Calculated properties

Calculations on a neutral Bi-on-Se antisite defect (site 2 of 2) in HBiSe₂O₆ [Cmc2₁, #36] (vs. pure elements, 60 atoms/cell) with MACE-MPA-0 (machine-learned potential) (remark: doubtful: it includes the strain energy of another functional's geometry) yield a formation energy of 0.32 eV.